Calculated properties

r2SCAN+rVV10 run on •Ge≡O3 defect near the GeO₂/Ge(110) interface, 2.0 Å into the amorphous GeO2 from interface 2, total charge 0, reaction: Ge• + H2 → Ge-H + H (remark: one path at one site in one model; an end point may not be fully relaxed; the end is hardly a minimum; not checked against measurements) finished: formation energy of the final state from the neutral dangling bond and gas-phase H₂ = 1.04 eV